With HSE06, we obtain for KTlZnF6 (space group P-31c) a calculated band gap of 5.1 eV. With HSE06, we obtain for Rb2CaIrO6 (space group #225) a calculated band gap of 0.9 eV. With r²SCAN, we obtain for MnRhPtCu (space group #216) a calculated band gap of 0.0 eV. With HSE06, we obtain for ordered Cs1.5Rb0.5CdSn (space group #6) a calculated band gap of 0.7 eV. Calculations on HgCoNpO6 (space group #163) with HSE06 yield a calculated band gap of 2.0 eV. Calculations on La2SiP4 (space group #11) with HSE06 yield a calculated band gap of 0.0 eV. With HSE06, we obtain for Na2TlBO3 (space group Pmmn) a calculated band gap of 3.7 eV. Calculations on Ba4La4Cu4O9(BO3)3 (space group #25) with HSE06 yield a calculated band gap of 0.0 eV. Calculations on Co2PdZn8 (space group #71) with r²SCAN yield a calculated band gap of 0.0 eV. Calculations on C6H8N2O6 (space group #2) with r²SCAN+rVV10 yield a calculated band gap of 3.0 eV. With r²SCAN, we obtain for Y2PdPtSb2 (space group #6) a calculated band gap of 0.4 eV. With HSE06, we obtain for RbCuIrCl6 (space group #5) a calculated band gap of 1.8 eV. Calculations on AgCuS6 (space group #12) with HSE06 yield a calculated band gap of 0.0 eV. With HSE06, we obtain for CuHgPO4 (space group #12) a calculated band gap of 3.8 eV. With HSE06, we obtain for Cs6OCl4 (space group #167) a calculated band gap of 3.4 eV. Calculations on Cs3In2Br9 (space group #194) with HSE06 yield a calculated band gap of 3.4 eV. With HSE06, we obtain for K2MgSnTe4 (space group #121) a calculated band gap of 1.6 eV. Calculations on CuMnCl6 (space group #12) with HSE06 yield a calculated band gap of 1.6 eV. Calculations on Zr2Pt2AlBi (space group I-42d) with HSE06 yield a calculated band gap of 1.3 eV. Calculations on NaGaS2 (space group #122) with HSE06 yield a calculated band gap of 3.8 eV. Calculations on Cr5Se6 (space group P-31c) with r²SCAN yield a calculated band gap of 0.0 eV. Calculations on AgAuGa2Se4 (space group I-4) with HSE06 yield a calculated band gap of 0.8 eV. Calculations on Ag3AuF8 (space group #21) with HSE06 yield a calculated band gap of 0.0 eV. With HSE06, we obtain for (C4H4N2)(C4H4O4) (space group P-1) a calculated band gap of 4.4 eV. Calculations on Cs4Rb2ZnCoO5 (space group Cm) with HSE06 yield a calculated band gap of 2.7 eV. With r²SCAN, we obtain for Y3Zn3Ga2 (space group Cmcm) a calculated band gap of 0.0 eV. With r²SCAN, we obtain for Ca12Be17O29 (space group #216) a calculated band gap of 4.0 eV. Calculations on LiSb4F13 (space group #82) with HSE06 yield a calculated band gap of 6.1 eV. Calculations on Na3Mg2F7 (space group #139) with HSE06 yield a calculated band gap of 8.2 eV. With HSE06, we obtain for C6H8N2O2 (space group P21/c) a calculated band gap of 3.1 eV. Calculations on Ba3PuRe2N8 (space group #164) with HSE06 yield a calculated band gap of 2.1 eV. With HSE06, we obtain for C5H4ClNO2 (space group #14) a calculated band gap of 3.0 eV.